We ran r2SCAN on tetragonal TaPt₄Be₃ (P4/mmm, #123) and found that its average volume of tantalum atoms by Bader partitioning is 13.4 Å^3, its average volume of platinum atoms by Bader partitioning is 20.2 Å^3 and its average volume of beryllium atoms by Bader partitioning is 1.9 Å^3.
When CsCaGaS3 (Cmcm) is calculated with r2SCAN, the electronic band gap at the r2SCAN level without SOC is 2.44 eV.